Calculated properties

| Crystal | Symmetry | Case | Theory | Remark | Result |
|---|---|---|---|---|---|
| Fe$_{5}$Sn | P-3m1 | (10-10) surface plane, 14.2 Å film | HISS | - | net magnetic moment 2.44 μB per atom |
| La$_{2}$Ti$_{3}$MnB$_{4}$ | C222 | - | SOGGA11 | - | calculated band gap 0.00 eV |
| L10 CoPt | P4/mmm | Al substituting for Co, 1 in 16 | HSE03 | doubtful: the cell isn't fully relaxed | density of states within about 0.4 eV of the Fermi level 0.307 states/eV per atom; spin polarisation near the Fermi level -33.78 %; net spin moment of the cell 39.01 μB; largest spin moment on one atom 2.494 μB |
| Sc3Al3WO12 | R3 | neutral Al vacancy, 38-atom cell | r2SCAN meta-GGA | - | net spin moment of the cell 1 μB; largest spin moment on one atom 0.666 μB |